Task: estimate the GGA-PBEsol result for ordered Hf₀.₂₅Ti₀.₇₅Si [No. 59].
Answer: energy of formation -0.59 eV/atom

Task: estimate the r2SCAN+D3(BJ) result for NbW3S8 [Cm] (-2% uniaxial strain along [010]).
Answer: longest distance from W to its first shell of neighbours 2.420 Å and mean transverse strain 0.369 %

Task: estimate the PET-OMat-S (machine-learned potential) result for Zr3Sn3N8 [R-3m] (remark: without LO-TO splitting).
Answer: top optical phonon 750 cm-1

Task: estimate the DFT-LDA result for HgPbSTe [No. 160].
Answer: volume 25.8 Å³/atom

Q: What does GW (G0W0@PBE) give for rutile TiO2 [P42/mnm] (+2% uniaxial strain along [001], other dimensions held)?
A: The computed band gap is 3.04 eV.
Experiment gives unstrained TiO2 (rutile, P42/mnm) a band gap of 3.05 eV (crystalline).

Q: What does GFN1-xTB (tight binding) give for an ultrathin sheet of B₂PN (+1.5% biaxial strain in its plane)?
A: The computed band gap is 1.19 eV.

Q: What does GW (G0W0@PBE) give for SrMg2Bi2 [P-3m1]?
A: The computed band gap is 0.98 eV.

Q: What does MACE-MPA-0 (machine-learned potential) give for ordered Cs₀.₅Li₀.₅NbO₃ [No. 160]?
A: The volume is 14.4 Å³/atom.

Task: estimate the GGA-PBE result for Hf₂VCN₂ [No. 156].
Answer: density of states within about 0.2 eV of the Fermi level 0.392 states/eV per atom, Drude plasma energy (mean over directions) 4.262 eV, Drude plasma energy (in the basal plane) 4.725 eV, Drude plasma energy (along c) 3.136 eV, resistivity times mean free path, ρλ (mean over directions) 12.25 10⁻¹⁶ Ω m² and resistivity times mean free path, ρλ (in the basal plane) 9.801 10⁻¹⁶ Ω m²

Q: What does GGA-PBEsol give for NbP [I41md] (-2% uniaxial strain along [110])?
A: The lowest optical phonon at the zone centre (negative if imaginary) is 187.7 cm⁻¹.

Task: estimate the WC result for MoIn₄ [No. 71].
Answer: net moment 0.21 μB/atom

Q: What does GGA-PBEsol give for Cs2NaInCl6 [Fm-3m]?
A: The volume is 28.9 Å³/atom.

Task: estimate the HSE06@PBE result for Ga₃PAs₂ [No. 156] (-2% uniaxial strain along [1-100]).
Answer: computed smallest direct gap 1.444 eV

Q: What does HSE06 hybrid DFT give for O3-NaScO₂?
A: The computed band gap is 5.85 eV.

Q: What does r2SCAN+D3(BJ) give for Ba₂PbAs₂ [No. 36]?
A: The computed band gap is 0.40 eV.

Task: estimate the MACE-MPA-0 (machine-learned potential) result for Ba2AgAuAs2 [P-6m2].
Answer: volume 28.2 Å³/atom

Q: What does BLYP give for AuSn₈Sb [No. 21] (+1.5% biaxial strain in the (010) plane) (remark: doubtful: it relaxed to a cell whose proportions differ from the given one's by over 8%)?
A: The density of states within about 0.2 eV of the Fermi level is 0.603 states/eV per atom, the energy relative to the unstrained cell is 1.589 meV/atom and the mean in-plane stress, positive in tension is 0.503 GPa.

Task: estimate the DFT-LDA result for ZrPtS4 [P2/m] (-1.5% uniaxial strain along [010]).
Answer: computed band gap 0.51 eV

Q: What does PBE+D3 give for ordered Ga₀.₅Al₀.₅Sb₀.₇₅As₀.₂₅ [No. 38] (remark: doubtful: it includes the strain energy of another functional's geometry)?
A: The energy relative to the Fmm2 order is -1.186 meV/atom.

Q: What does r2SCAN meta-GGA give for CsCl-type AgZn (remark: without LO-TO splitting)?
A: The top optical phonon is 157 cm-1.

Task: estimate the r2SCAN meta-GGA result for ordered Mo₀.₂₅W₀.₇₅ [No. 225] (remark: doubtful).
Answer: mean Fermi velocity 5.318 10⁵ m/s

Q: What does rev-vdW-DF2 give for rock-salt SnSe [Fm-3m]?
A: The computed band gap is 0.00 eV.
Experimentally, SnSe (Pnma) has a band gap of 0.9 eV (approximate).

Q: What does GGA-PBE give for ZrRuC [No. 189]?
A: The lattice constant a is 6.329 Å, the lattice constant c is 3.307 Å, the density is 8.873 g/cm³, the mean distance to the nearest neighbour is 2.384 Å, the shortest distance from C to its first shell of neighbours is 2.240 Å and the longest distance from C to its first shell of neighbours is 2.524 Å.

Task: estimate the GGA-PBEsol result for CsGeBrCl₂ [No. 123].
Answer: elastic Debye temperature 213.3 K